When Mg-doped Pbcn HfO2 (3.12 cat.% Mg) with compensating O vacancies on 1.56% of O sites (stress-free, one quasi-random Hf31MgO63 cell) is calculated with PBEsol (remark: not checked against measurements), the shortest edge of the pseudocubic cell is 4.909 Å, the middle edge of the pseudocubic cell is 5.201 Å and the longest edge of the pseudocubic cell is 5.699 Å.